formula, case, functional, remark, result
N2* → 2 N* on NH-precovered Mo(321) (12.6 NH/nm²), in-plane cell area 1.11 nm², harmonic transition-state theory on rev-vdW-DF2, "this method missed its lab check on clean surfaces' barriers; the barrier may be too high, as the path starts above the reactants' lowest state; the layer rearranges into a higher form than its reference, and a lower one may exist; any barrier to entering the layer is left out", "log₁₀ of the reaction probability per gas-surface collision at 300 °C, without blocking by the layer -5.2"
the reaction RuCl2(CO)3* → RuCl(CO)3* + Cl* on Ru(0001) precovered with 15.7 Zn per nm², 1.02 nm² cell, harmonic transition-state theory on RPBE//rev-vdW-DF2, "may be too fast, as any rise to the separated fragments isn't counted", log₁₀ of the surface reaction probability per collision from the gas phase at 300 °C -1.1